Computed values

At the vdW-DF-C09 level, VTiHfSe₆ in #156 (remark: doubtful: it includes the strain energy of another functional's geometry) shows a ΔHf of -1.09 eV per atom.
According to PBEsol, Cd₃SnSe₄ in #139 (-2% (001) biaxial strain) has a calculated bandgap energy of 0.00 eV.
At the r2SCAN+D3(BJ) level, C12H4F4Cl2O2 in P-1 shows a maximum first-shell bond length around carbon of 1.389 Å.
At the LDA level, Pt₂SSeTe₂ in #160 shows a V/N of 21.0 Å3/atom.